Si-O cleavage by aqueous HF/H3PO4 in a Si(OH)2F-OSi(OH)3 cluster representing SiO2, with 3 extra water molecules treated explicitly, 1 mol L⁻¹ preassembled etchant, via an associative pathway by r²SCAN-D4/SMD//B3LYP-D4 (remark: this method missed its lab check) -> Gibbs free energy barrier at 25 °C (largest rise from the reactants or any preceding minimum) 31.8 kJ/mol, log10 of the pseudo-first-order Eyring rate constant per bond in s⁻¹ at 25 °C and 1 mol/L preassociated etchant 7.2
aqueous cleavage of the Si-N bond of Si(NH2)3-N(SiH3)2 (a cluster model of silicon nitride) by acetic acid, associative pathway, 3 additional explicit waters, etchant concentration 1 mol/L by LC-ωPBE-D3(BJ)/SMD//B3LYP-D4 (remark: this method missed its lab check; probably overstates the barrier, as another protonated group would leave first; ωB97M-V's Si-N barriers are far below those from measured etch rates) -> Gibbs free energy barrier at 25 °C (largest rise from the reactants or any preceding minimum) 112.2 kJ/mol, lg(k/s⁻¹) per bond from Eyring theory at 25 °C and c(etchant) = 1 mol/L -6.9
the aqueous cleavage of the Si-N bond of Si(NH2)3-NHCH3 (a cluster model of SiCN) by H3PO4, 3 further explicit waters, etchant at 1 mol/L, associative path by ωB97M-V/SMD//B3LYP-D4 (remark: this method missed its lab check; probably overstates the barrier, as another protonated group would leave first; ωB97M-V's Si-N barriers are far below those from measured etch rates) -> Gibbs free energy barrier at 25 °C (largest rise from the reactants or any preceding minimum) 46.2 kJ/mol, lg(k/s⁻¹) per bond from Eyring theory at 25 °C and c(etchant) = 1 mol/L 4.7
Ga–N bond cleavage in GaCl2(H2O)-NH2 (a cluster model of GaN) by HF in aqueous solution, extra explicit waters: 3, etchant: 1 M, path: new group binds to the metal first by PBE0-D3(BJ)/SMD//B3LYP-D4 (remark: this method missed its lab check; the metal has fewer neighbors than in many solids, so may react far more easily than its film; the metal may hold too few waters; ωB97M-V's barriers on metals are below measured ones) -> Gibbs free energy barrier at 25 °C (largest rise from the reactants or any preceding minimum) 49.4 kJ/mol, lg(k/s⁻¹) per bond from Eyring theory at 25 °C and c(etchant) = 1 mol/L 4.1
solution-phase Si-Si bond oxidation of SiH2(OH)-SiH2OH (Si cluster model, oxidizer: H2O2, solvent: water), microsolvated by 3 additional H2O, c(etchant) = 1 mol/L, oxidation in multiple steps by PBE0-D3(BJ)/SMD//B3LYP-D4 (remark: this method missed its lab check) -> Gibbs free energy barrier at 25 °C (largest rise from the reactants or any preceding minimum) 75.5 kJ/mol, lg(k/s⁻¹) per bond from Eyring theory at 25 °C and c(etchant) = 1 mol/L -0.4
aqueous-phase oxidation of Ge(GeH3)2(OH)-SiH3 (a model cluster for SiGe) with H2O2 at the Ge-Si bond, microsolvated by 3 additional H2O, c(etchant) = 1 mol/L, oxidation in multiple steps by r²SCAN-D4/SMD//B3LYP-D4 (remark: this method missed its lab check; ωB97M-V's barriers for Ge and SiGe are far above those from measured etch rates) -> Gibbs free energy barrier at 25 °C (largest rise from the reactants or any preceding minimum) 65.8 kJ/mol, lg(k/s⁻¹) per bond from Eyring theory at 25 °C and c(etchant) = 1 mol/L 1.3
aqueous-phase scission of the silicon–oxygen bond in Si(OH)3-OSi(OH)3 (a molecular model for SiO2) by the HF2⁻ ion, associative pathway, 2 additional explicit waters, etchant concentration 1 mol/L by ωB97M-V/SMD//B3LYP-D4 (remark: this method missed its lab check) -> Gibbs free energy barrier at 25 °C (largest rise from the reactants or any preceding minimum) 42.7 kJ/mol, lg(k/s⁻¹) per bond from Eyring theory at 25 °C and c(etchant) = 1 mol/L 5.3, per-bond log_10(k_TST/L mol⁻¹ s⁻¹) at 25 °C in the dilute limit 7.1
attack by HF2⁻(aq) on the SiON model cluster Si(NHSiH3)(OSiH3)(OH)-NHSiH3 with rupture of the Si–N bond, 3 additional explicit water molecules, 1 M etchant, associative pathway, not the lowest path found by PBE0-D3(BJ)/SMD//B3LYP-D4 (remark: this method missed its lab check; ωB97M-V's Si-N barriers are far below those from measured etch rates) -> Gibbs free energy barrier at 25 °C (largest rise from the reactants or any preceding minimum) 50.1 kJ/mol
ethylenediamine-mediated hydrolysis of the Si–O linkage in the SiO2 model compound SiF3-OSiH3 under aqueous conditions, associative pathway, 3 additional explicit waters, etchant concentration 1 mol/L by ωB97M-V/C-PCM//B3LYP-D4 (remark: this method missed its lab check; another path, with a much lower barrier, may be taken instead) -> Gibbs free energy barrier at 25 °C (largest rise from the reactants or any preceding minimum) 43.9 kJ/mol, lg(k/s⁻¹) per bond from Eyring theory at 25 °C and c(etchant) = 1 mol/L 5.1
Si-F hydrolysis of Si(OSiH3)2(OH)-F (fluorinated SiO2 cluster model, aqueous, HF-assisted), 3 additional explicit water molecules, 1 M etchant, associative pathway, not the lowest path found by PBE0-D3(BJ)/SMD//B3LYP-D4 (remark: this method missed its lab check) -> Gibbs free energy barrier at 25 °C (largest rise from the reactants or any preceding minimum) 84.3 kJ/mol
H3O⁺-mediated B–O bond hydrolysis in B(OH)2–OB(OH)2 (B2O3 cluster model) in aqueous solution, associative pathway, 3 additional explicit waters, etchant concentration 1 mol/L by ωB97M-V/SMD//B3LYP-D4 (remark: this method missed its lab check; probably too high, as the hydronium must stay beside the bond) -> Gibbs free energy barrier at 25 °C (largest rise from the reactants or any preceding minimum) 62.3 kJ/mol, lg(k/s⁻¹) per bond from Eyring theory at 25 °C and c(etchant) = 1 mol/L 1.9, per-bond log_10(k_TST/L mol⁻¹ s⁻¹) at 25 °C in the dilute limit 1.9
breaking of the silicon–oxygen bond of Si(OH)2F-OSi(OH)3, a cluster mimicking SiO2, by the F⁻ anion with the NH4⁺ cation in water, with 3 extra water molecules treated explicitly, 1 mol L⁻¹ preassembled etchant, via an associative pathway by ωB97M-V/C-PCM//B3LYP-D4 (remark: this method missed its lab check) -> Gibbs free energy barrier at 25 °C (largest rise from the reactants or any preceding minimum) 53.1 kJ/mol, log10 of the pseudo-first-order Eyring rate constant per bond in s⁻¹ at 25 °C and 1 mol/L preassociated etchant 3.5
aqueous-phase oxidation of Ge(SiH3)(OH)2-SiH3 (a model cluster for SiGe) with H2O2 at the Ge-Si bond, 3 further explicit waters, etchant at 1 mol/L, a second alternative to the lowest path found, multistep oxidation by DLPNO-CCSD(T)/CBS//B3LYP-D4 plus ωB97M-V/SMD solvation (remark: this method missed its lab check; ωB97M-V's barriers for Ge and SiGe are far above those from measured etch rates) -> Gibbs free energy barrier at 25 °C (largest rise from the reactants or any preceding minimum) 98.0 kJ/mol
aqueous cleavage of the Si-N bond of Si(NH2)3-NH2 (a cluster model of silicon nitride) by NH2OH (by its O), associative pathway, 3 additional explicit waters, etchant concentration 1 mol/L by ωB97M-V/C-PCM//B3LYP-D4 (remark: this method missed its lab check; ωB97M-V's Si-N barriers are far below those from measured etch rates) -> Gibbs free energy barrier at 25 °C (largest rise from the reactants or any preceding minimum) 76.5 kJ/mol, lg(k/s⁻¹) per bond from Eyring theory at 25 °C and c(etchant) = 1 mol/L -0.6
Ti–O bond cleavage in Ti(OH)3-OTi(OH)3 (a cluster model of TiO2) by H2O2 in aqueous solution with the reagent's O–O bond left intact, extra explicit waters: 3, etchant: 1 M, path: new group binds to the metal first by r²SCAN-D4/SMD//B3LYP-D4 (remark: this method missed its lab check; the metal has fewer neighbors than in many solids, so may react far more easily than its film; the metal may hold too few waters; ωB97M-V's barriers on metals are below measured ones; forms with a further bridge, which can be much lower, were left out) -> Gibbs free energy barrier at 25 °C (largest rise from the reactants or any preceding minimum) 47.5 kJ/mol, lg(k/s⁻¹) per bond from Eyring theory at 25 °C and c(etchant) = 1 mol/L 4.5
aqueous cleavage of the Si-Ge bond of Si(OSiH3)2(GeH3)-GeH3 (a cluster model of SiGe under its native oxide) by HF, associative pathway, 3 additional explicit waters, etchant concentration 1 mol/L by ωB97M-V/SMD//B3LYP-D4 (remark: this method missed its lab check; ωB97M-V's barriers for Ge and SiGe are far above those from measured etch rates) -> Gibbs free energy barrier at 25 °C (largest rise from the reactants or any preceding minimum) 65.1 kJ/mol, lg(k/s⁻¹) per bond from Eyring theory at 25 °C and c(etchant) = 1 mol/L 1.4, per-bond log_10(k_TST/L mol⁻¹ s⁻¹) at 25 °C in the dilute limit 1.4
the aqueous cleavage of the Si-Si bond of SiF-Si across the dimer of a nine-atom cage cut from Si(100) and capped with H (a cluster model of silicon) by OH⁻, 3 further explicit waters, etchant at 1 mol/L, associative path by ωB97M-V/C-PCM//B3LYP-D4 (remark: this method missed its lab check) -> Gibbs free energy barrier at 25 °C (largest rise from the reactants or any preceding minimum) 40.0 kJ/mol, lg(k/s⁻¹) per bond from Eyring theory at 25 °C and c(etchant) = 1 mol/L 5.8
the aqueous cleavage of the Si-C bond of Si(OH)F2-CH2SiH3 (a cluster model of SiC or SiCO) by water, 3 further explicit waters, in pure water, an alternative to the lowest path found, associative path by ωB97M-V/C-PCM//B3LYP-D4 (remark: this method missed its lab check) -> Gibbs free energy barrier at 25 °C (largest rise from the reactants or any preceding minimum) 167.3 kJ/mol
Si(OH)3-NHSi(OH)3 + H2O reaction in aqueous solution (Si–N cleavage, silicon nitride cluster model), extra explicit H2O: 3, medium: pure water, path: associative, not the lowest found by ωB97M-V/SMD//B3LYP-D4 (remark: this method missed its lab check; ωB97M-V's Si-N barriers are far below those from measured etch rates) -> Gibbs free energy barrier at 25 °C (largest rise from the reactants or any preceding minimum) 77.2 kJ/mol
aqueous cleavage of the Si-Si bond of Si(SiH3)(CH3)(OH)-SiH3 (a cluster model of silicon with carbon) by water, pure water, 3 explicit water molecules added, direct reaction, no adduct formed by DLPNO-CCSD(T)/CBS//B3LYP-D4 plus ωB97M-V/SMD solvation (remark: this method missed its lab check) -> Gibbs free energy barrier at 25 °C (largest rise from the reactants or any preceding minimum) 120.5 kJ/mol, log10(k_Eyring/s⁻¹) per bond at 25 °C in pure water -8.3
Hf–O bond cleavage in Hf(OH)2F-OHf(OH)3 (a cluster model of HfO2) by H2O2 in aqueous solution with the reagent's O–O bond left intact, extra explicit waters: 3, etchant: 1 M, path: new group binds to the metal first by PBE0-D3(BJ)/SMD//B3LYP-D4 (remark: this method missed its lab check; the metal has fewer neighbors than in many solids, so may react far more easily than its film; the metal may hold too few waters; ωB97M-V's barriers on metals are below measured ones; forms with a further bridge, which can be much lower, were left out) -> Gibbs free energy barrier at 25 °C (largest rise from the reactants or any preceding minimum) 49.0 kJ/mol, lg(k/s⁻¹) per bond from Eyring theory at 25 °C and c(etchant) = 1 mol/L 4.2
the aqueous cleavage of the Si-O bond of Si(OH)3-OSiH3 (a cluster model of SiO2) by OH⁻, no further explicit waters, etchant at 1 mol/L, associative path by LC-ωPBE-D3(BJ)/SMD//B3LYP-D4 (remark: this method missed its lab check; with so few waters the separated reactants lie too high, so the etchant seems too reactive) -> Gibbs free energy barrier at 25 °C (largest rise from the reactants or any preceding minimum) 57.8 kJ/mol, lg(k/s⁻¹) per bond from Eyring theory at 25 °C and c(etchant) = 1 mol/L 2.7
In–O bond cleavage in In(OH)F(H2O)-OIn(OH)2(H2O) (a cluster model of In2O3) by HF in aqueous solution, extra explicit waters: 3, etchant: 1 M, path: new group binds to the metal first by r²SCAN-D4/SMD//B3LYP-D4 (remark: this method missed its lab check; the metal has fewer neighbors than in many solids, so may react far more easily than its film; the metal may hold too few waters; ωB97M-V's barriers on metals are below measured ones; forms with a further bridge, which can be much lower, were left out) -> Gibbs free energy barrier at 25 °C (largest rise from the reactants or any preceding minimum) 40.7 kJ/mol, lg(k/s⁻¹) per bond from Eyring theory at 25 °C and c(etchant) = 1 mol/L 5.7
aqueous cleavage of the B-O bond of [B(OH)2F-OSiH3]⁻ (a cluster model of borosilicate glass) by water, 3 further explicit waters, in pure water, dissociative path by ωB97M-V/C-PCM//B3LYP-D4 (remark: this method missed its lab check) -> Gibbs free energy barrier at 25 °C (largest rise from the reactants or any preceding minimum) 55.3 kJ/mol, log10(k_Eyring/s⁻¹) per bond at 25 °C in pure water 3.1
aqueous oxidation of the Si-H bond of Si(BH3⁻)(SiH3)(OH)-H (a cluster model of silicon with boron) by peracetic acid, one-step oxidation pathway at c_etchant = 1 M, model with 3 additional explicit H₂O by ωB97M-V/SMD//B3LYP-D4 (remark: this method missed its lab check; B3LYP-D4 and ωB97M-V disagree, so the saddle may be misplaced) -> Gibbs free energy barrier at 25 °C (largest rise from the reactants or any preceding minimum) 104.4 kJ/mol, lg(k/s⁻¹) per bond from Eyring theory at 25 °C and c(etchant) = 1 mol/L -5.5, per-bond log_10(k_TST/L mol⁻¹ s⁻¹) at 25 °C in the dilute limit -5.5
the aqueous cleavage of the Ge-O bond of Ge(OH)3-OSi(OH)3 (a cluster model of SiGe's oxide) by water, 3 further explicit waters, in pure water, associative path by LC-ωPBE-D3(BJ)/SMD//B3LYP-D4 (remark: this method missed its lab check) -> Gibbs free energy barrier at 25 °C (largest rise from the reactants or any preceding minimum) 52.8 kJ/mol, log10(k_Eyring/s⁻¹) per bond at 25 °C in pure water 3.5
aqueous-phase scission of the silicon–oxygen bond in SiF3-OSi(OSiH3)3 (a molecular model for SiO2) by the OH⁻ ion, 3 additional explicit water molecules, 1 M etchant, associative pathway, not the lowest path found by r²SCAN-D4/SMD//B3LYP-D4 (remark: this method missed its lab check; rough, as a constrained structure stands in for a saddle; the vibrations don't confirm a saddle) -> Gibbs free energy barrier at 25 °C (largest rise from the reactants or any preceding minimum) 59.0 kJ/mol
Si–H bond scission by HF(aq) in the Si(GeH3)(OH)2–H cluster model of SiGe, associative pathway, 3 additional explicit waters, etchant concentration 1 mol/L by PBE0-D3(BJ)/SMD//B3LYP-D4 (remark: this method missed its lab check) -> Gibbs free energy barrier at 25 °C (largest rise from the reactants or any preceding minimum) 60.9 kJ/mol, lg(k/s⁻¹) per bond from Eyring theory at 25 °C and c(etchant) = 1 mol/L 2.1
aqueous Si–H oxidation of SiF3-H with H2O2 as the oxidant, microsolvated by 3 additional H2O, c(etchant) = 1 mol/L, oxidation in multiple steps by ωB97M-V/C-PCM//B3LYP-D4 (remark: this method missed its lab check) -> Gibbs free energy barrier at 25 °C (largest rise from the reactants or any preceding minimum) 80.0 kJ/mol, lg(k/s⁻¹) per bond from Eyring theory at 25 °C and c(etchant) = 1 mol/L -1.2
the aqueous cleavage of the Si-H bond of SiF3-H by HF2⁻, 3 further explicit waters, etchant at 1 mol/L, associative path by ωB97M-V/C-PCM//B3LYP-D4 (remark: this method missed its lab check; rough, as its top isn't a saddle) -> Gibbs free energy barrier at 25 °C (largest rise from the reactants or any preceding minimum) 35.4 kJ/mol, lg(k/s⁻¹) per bond from Eyring theory at 25 °C and c(etchant) = 1 mol/L 6.6
the aqueous cleavage of the Al-O bond of Al(OH)2(H2O)-OAl(OH)2(H2O) (a cluster model of Al2O3) by HBr, 3 further explicit waters, etchant at 1 mol/L, its parts already together, an alternative to the lowest path found, a path on which the metal first binds the new group by PBE0-D3(BJ)/SMD//B3LYP-D4 (remark: this method missed its lab check; the metal has fewer neighbors than in many solids, so may react far more easily than its film; the metal may hold too few waters; ωB97M-V's barriers on metals are below measured ones; forms with a further bridge, which can be much lower, were left out) -> Gibbs free energy barrier at 25 °C (largest rise from the reactants or any preceding minimum) 52.7 kJ/mol
the aqueous cleavage of the Zr-O bond of Zr(OH)2F-OZr(OH)3 (a cluster model of ZrO2) by HF, 3 further explicit waters, etchant at 1 mol/L, an alternative to the lowest path found, a path on which the metal first binds the new group by LC-ωPBE-D3(BJ)/SMD//B3LYP-D4 (remark: this method missed its lab check; the metal has fewer neighbors than in many solids, so may react far more easily than its film; the metal may hold too few waters; ωB97M-V's barriers on metals are below measured ones; forms with a further bridge, which can be much lower, were left out) -> Gibbs free energy barrier at 25 °C (largest rise from the reactants or any preceding minimum) 49.6 kJ/mol